Compound & Symmetry & Theory & Magnetization M [Bohr magnetons per atom] \\
\hline
BaAgCuGeS$_{4}$ & I$\bar{4}$, tetragonal & r2SCAN meta-GGA & 0.00 \\